Computed values

bare amorphous InGaZnO4, surface Ga atom (bonded to 3 O, and to C of the adsorbate; 1.8 Å below the adsorbate-free surface's top heavy atom) beside intact adsorbed CO, coverage 0.86 per nm² by r²SCAN ΔSCF on r²SCAN+rVV10 geometries (remark: its lab check passed, but had no case like this; one small patch, and a learned potential made the glass; a bond of the surface opens) → core-level Ga 2p3/2 binding-energy shift (relative to the substrate's own line) -0.15 eV, initial-state part of the Ga 2p3/2 shift (relative to the substrate's own line) -0.01 eV, final-state (screening) part of the Ga 2p3/2 shift (relative to the substrate's own line) -0.14 eV